Calculated properties

* LaIrP (I41md), (110) surface, 7.3 Å film: GGA-PBEsol electronic density of states near the Fermi level (within about 0.2 eV) 0.495 states/eV per atom
* hafnium, thin film exposing the (10-10) face, around 11 Å in thickness: DFT-LDA electronic density of states near the Fermi level (within about 0.2 eV) 1.321 states/eV per atom
* ZrGa3 (I4/mmm), (100) surface, 7.8 Å film: GGA-PBE electronic density of states near the Fermi level (within about 0.2 eV) 0.683 states/eV per atom
* Cu3Au-type La3In: GGA-PBEsol electronic density of states near the Fermi level (within about 0.2 eV) 1.374 states/eV per atom, average Fermi velocity 2.884 10⁵ m/s
* CoPd2Ni (Pmm2): RPBE electronic density of states near the Fermi level (within about 0.2 eV) 1.042 states/eV per atom, average Fermi velocity 2.979 10⁵ m/s, spin polarization P close to the Fermi level -73.60 %, maximum site-projected spin moment 1.952 μB
* vanadium disilicide, thin film exposing the (0001) face, t ≈ 8 Å, outermost V atoms replaced with W: GGA-PBEsol electronic density of states near the Fermi level (within about 0.2 eV) 0.565 states/eV per atom
* PtAuIn4 (R-3m): GGA-PBE electronic density of states near the Fermi level (within about 0.2 eV) 0.381 states/eV per atom, Hill shear modulus 23.86 GPa, aggregate Young's modulus Y (VRH) 64.16 GPa, second-order elastic constant C11 102.2 GPa, second-order elastic constant C12 52.94 GPa, second-order elastic constant C13 51.84 GPa
* 1T-tantalum disulfide, two-dimensional (2D) nanosheet, N = 3 layers: r2SCAN meta-GGA electronic density of states near the Fermi level (within about 0.2 eV) 0.517 states/eV per atom